{"formula": "Cd2SnSiAs4", "sg": "No. 82", "xc": "r2SCAN+D3(BJ)", "remark": "doubtful: it includes the strain energy of another functional's geometry", "excess enthalpy over a mechanical mixture of I-42d CdSiAs2 and I-42d CdSnAs2 [meV atom⁻¹]": 2.858}